Simulation summary

compound	symmetry	case	theory	remark	surface energy [J/m²]
(110) Ti2V2Mn surface	I4/mmm, no. 139	film 8.5 angstroms in thickness	DFT-r2SCAN	-	2.55
(001) RhAsP surface	P2_1/c, no. 14	film 11.0 angstroms in thickness	DFT (LDA)	doubtful: it includes the strain energy of another functional's geometry	1.42
(101) Ti4Fe5Ga surface	P4/mmm, no. 123	film 11.4 angstroms in thickness	PET-OMat-S (machine-learned potential)	-	2.58
CuGa2AsSe2	Cmc21	(110) surface, 11.9 Å film	r2SCAN+D3(BJ)-ATM	-	0.48
(010) Pt2AuZn6 surface	C2/m, no. 12	film 7.6 angstroms in thickness	r2SCAN+SOC	doubtful: it includes the strain energy of another functional's geometry	1.36
(10-10) Sc4RhPt2Zn surface	R-3m, no. 166	film 6.6 angstroms in thickness	HSE12s	doubtful: it includes the strain energy of another functional's geometry	1.56
Sr3Cu4Al2	C2/m	(110) surface, 12.0 Å film	PET-OMat-S (machine-learned potential)	-	0.80
ZrMoGe	Pnma	(001) surface, 8.3 Å film	r2SCAN+SOC	doubtful: it includes the strain energy of another functional's geometry	2.31
Sc4PtNi2Au	R-3m	(11-20) surface, 11.4 Å film	DFT-r2SCAN	-	1.32
(100) AgZn2AlSe4 surface	I-42m, no. 121	film 11.5 angstroms in thickness	HISS	doubtful: it includes the strain energy of another functional's geometry	0.64
(100) SrRuPF surface	P4/nmm, no. 129	film 10.0 angstroms in thickness	DFT-PBEsol	-	1.35
(110) BaGeAs2 surface	I-42d, no. 122	film 15.8 angstroms in thickness	DFT (LDA)	doubtful: it includes the strain energy of another functional's geometry	0.54
Mn2FeAl3	P4/mmm	(101) surface, 8.1 Å film	DFT-PBEsol	-	2.42
(11-20) Ta2Nb2CN3 surface	P-3m1, no. 164	film 4.6 angstroms in thickness	DFT-r2SCAN	-	2.65
(11-20) SrMgCu2Ga2 surface	P-3m1, no. 164	film 6.4 angstroms in thickness	DFT-HSE06	doubtful: it includes the strain energy of another functional's geometry	0.97
(001) Ta2RuPt surface	C2/m, no. 12	film 14.5 angstroms in thickness	PET-OMat-S (machine-learned potential)	-	2.14
(001) TaRh2 surface	Cmcm, no. 63	film 7.8 angstroms in thickness	DFT-PBEsol	-	2.86
SrCa2Te3	Immm	(010) surface, 6.4 Å film	r2SCAN+D3(BJ)-ATM	-	0.41
(010) Sc2Zr2O7 surface	C2/m, no. 12	film 13.3 angstroms in thickness	SevenNet-0 (machine-learned potential)	-	0.95
(11-20) NaAg2TlSe2 surface	P-3m1, no. 164	film 6.7 angstroms in thickness	DFT-HSE06	-	0.38
Ca2Sn2AsP	P4mm	(110) surface, 8.9 Å film	DFT-HSE06	doubtful: it includes the strain energy of another functional's geometry	0.42
(10-10) Na3Ba3PBi2 surface	P-62m, no. 189	film 21.7 angstroms in thickness	DFT-PBEsol	-	0.60
(010) Bi3SeS3 surface	P2_1/m, no. 11	film 9.6 angstroms in thickness	rev-vdW-DF2	doubtful: it includes the strain energy of another functional's geometry	0.37
(110) TaTcIrAl surface	F-43m, no. 216	film 8.7 angstroms in thickness	HSE12s	doubtful: it includes the strain energy of another functional's geometry	3.23